Simulation summary

## Si0.75Ge0.25(001)/SiO2 heterostructure with the Si0.75Ge0.25 epitaxially strained to Si, Si dangling bond (backed by three O) (charge 0; spin moment 1 μB; 3.6 Å into the amorphous SiO2 from the interface; nearest its centre are Si at 0.0 Å, O at 1.6 Å and O at 1.6 Å) in a stack
PBEsol on HSE06 geometries results
remark: atoms' shifts narrowly missed their lab check; one small model of the interface; the alloy is an ordered stand-in
change in initial-state O 1s binding energy caused by the defect at one atom 3.6 Å from its centre: 0.01 eV
change in initial-state O 1s binding energy caused by the defect at one atom 3.9 Å from its centre: 0.02 eV
defect-induced O 1s core-level binding energy shift (initial-state approximation, mean of 3 atoms at 4.0 Å from the defect centre): 0.01 eV
defect-induced O 1s core-level binding energy shift (initial-state approximation, mean of 2 atoms at 4.1 Å from the defect centre): 0.00 eV
defect-induced O 1s core-level binding energy shift (initial-state approximation, mean of 2 atoms at 4.2 Å from the defect centre): 0.01 eV

## Cu at the (11-24)[1-100] symmetric tilt grain boundary in hcp Ru, one solute atom per 0.65 nm²
PBEsol results
remark: the same calculation in r2SCAN missed its lab check
minimum segregation energy over all sites, relative to a substitutional site in bulk Ru (negative if bound): -0.58 eV

## gas-phase dissociative electron attachment e⁻ + TaCl3(OMe) → TaCl3 + OCH3⁻
r²SCAN-D4//ωB97X-D3(BJ) results
remark: not checked against measurements; a ground state's spin is unsure
thermochemical reaction threshold ΔE(0 K): 3.03 eV

## pre-reactive complex of the abstraction AlH(CH3)2 + Cl → AlH(CH2)(CH3) + HCl in the gas phase, doublet
ωB97X-D3(BJ) results
ΔS(298 K, 1 bar) relative to separated reactants: -99.9 J/(mol K)
Al–Cl distance for the extra bond between the two reactants: 2.12 Å
Mayer bond order (MBO) of the additional Al–Cl bond linking the reactants: 1.10
Σq_Hirshfeld (atoms of reactant 1): 0.26 e
N_α − N_β on the first reactant fragment: 0.97

## gas-phase fragmentation of La(OH) into atomic lanthanum and OH
B2GP-PLYP-D3(BJ)//ωB97X-D3(BJ) results
remark: not checked against measurements; spin-contaminated; an atom's spin-orbit lowering may be too small
bond cleavage energy at 0 K: 5.40 eV

## gaseous GaH(NMe2), name: (dimethylamido)hydridogallium
ωB97M-V//ωB97X-D3(BJ) results
Ga(4p) character of the attached electron's orbital at the anion's equilibrium geometry: 48 %
Ga(4s) character of the attached electron's orbital at the anion's equilibrium geometry: 29 %
H(1s) character of the attached electron's orbital at the anion's equilibrium geometry: 16 %
excess-electron orbital RMS radius (optimised anion): 2.0 Å

## amorphous SiO2 with 4.1 OH/nm², loss peak (mostly the O-H stretch of OH bonded to Si; the higher in wavenumber of 2 such) in the infrared difference spectrum (after less before, reacting groups only, field normal to the surface, 20 cm-1 line width) of the step O-H* + Si(nPr)Cl3 → O-Si(nPr)Cl2* + HCl, 1.5 nm² cell
r²SCAN+rVV10 results
remark: such values missed their lab check in r2SCAN+rVV10; one small patch, and a learned potential made the glass; the product may have lower forms
wave number (harmonic): 3861 cm⁻¹

## polar Pca2₁ phase of ZrO2 with 6.25 cat.% Gd and compensating vacancies on 1.56% of O sites, (001) film at 0% biaxial strain, one quasi-random Zr30Gd2O63 cell, uniform polarization reversal with the polar and spacer layers swapping roles
PBEsol results
remark: not checked against measurements
activation barrier for ferroelectric switching: 23.1 meV per formula unit
reaction energy of polarization switching, E_final − E_initial, without dopant rearrangement: 7.0 meV per formula unit
ferroelectric polarization P_s along c, half of the total reversal 2P_s: 47.7 μC cm⁻²

## Mg-Si co-doped wurtzite AlN with 16.7% Mg and 16.7% Si on the cation sites, (0001) film at +3% biaxial strain, one quasi-random Al32Mg8Si8N48 cell
PBEsol results
remark: not checked against measurements
static dielectric tensor component ε_11 = ε_22 at constant strain (3 ∥ c): 9.37
clamped static relative permittivity along the c axis: 10.79

## low-density a-InGaZnO4 (ρ = 4.75 g/cm³), O atom (bonded to 2 In and 1 Zn at 1.91 to 2.18 Å), defect-free, quenched sample 3
r2SCAN results
remark: such values missed their lab check; a learned potential made the glass; the sign means little, as η is near 1
electric quadrupole coupling constant C_Q of the O-17 nucleus: -3.24 MHz
quadrupolar asymmetry: 0.93

## bare Mo(110), reaction CHO2* → CHO* + O* at a full inhibitor layer of HCOOH (bound by HCOOH → CHO2* + ½ H2; 7.2 per nm²), 1.54 nm² cell
optB88-vdW//r²SCAN+rVV10 results
remark: r2SCAN+rVV10 missed its lab check on layers' densities and losses
activation energy E_a: 1.69 eV

## TaBr4 adsorbed on Si-terminated TaSi2(10-12)
RPBE//rev-vdW-DF2 results
remark: the same calculation in rev-vdW-DF2 missed its lab check on binding energies
Gibbs adsorption energy within the harmonic approximation at 200 °C and 10 Pa: 0.07 eV
Gibbs adsorption energy within the harmonic approximation at 300 °C and 10 Pa: 0.36 eV
Gibbs adsorption energy within the harmonic approximation at 400 °C and 10 Pa: 0.65 eV

## a-In–Ga–Zn–O with cation ratio In:Ga:Zn = 1:1:4, metal atom (of those within 4 Å) whose 1s level changes most at an O vacancy (charge +2)
LAK ΔSCF on r²SCAN geometries results
remark: not checked against measurements; a learned potential made the glass; some sites include a lasting rearrangement of the glass
In 3d binding energy shift scatter (1σ, 4 sites where the selected atom is In): 0.11 eV
Zn 2p binding energy shift scatter (1σ, 11 sites where the selected atom is Zn): 0.34 eV

## VSi2 (vanadium disilicide) (P6222), (10-10) facet, outer planes as cut: Si2/Si/V2/Si at depths of 0.0/0.6/1.3/2.0 Å
rev-vdW-DF2 results
remark: not checked against measurements
specific surface energy (at mid-range chemical potentials): 2.19 J/m^2
specific surface energy (Si-poor limit): 2.27 J/m^2
specific surface energy (Si-rich limit): 2.11 J/m^2

## gas-phase dissociative electron attachment e⁻ + Rh(hfac)(C2H4) → Rh(C2H4)⁻ + hfac, hfac: hexafluoroacetylacetonato
ωB97M-V//ωB97X-D3(BJ) results
remark: not checked against measurements; spin-contaminated
thermochemical reaction threshold ΔE(0 K): 3.40 eV

## aniline adsorbed on bare TiN(100), coverage 0.86 per nm², intact
vdW-DF2 results
remark: the same calculation in r2SCAN+rVV10 missed its lab check
E_slab+ads − E_slab − E_ads,free: -1.00 eV